{"compound": "ScZrIn", "system": "(100) film, about 8 Å thick, with Pb for the outermost In", "method": "r²SCAN", "electron work function [eV]": 3.13}
{"compound": "Sn2Al3RhY3", "space_group": "P-62m, hexagonal", "method": "PBEsol", "compression modulus [GPa]": 89}
{"compound": "half-Heusler BiMgLi", "method": "PBEsol", "compression modulus [GPa]": 34}
{"compound": "Au4Ni", "space_group": "I4/m, tetragonal", "system": "(110) surface plane, 4.5 Å film", "method": "mBEEF", "remark": "doubtful: it includes the strain energy of another functional's geometry", "surface energy [J/m2]": 1.00}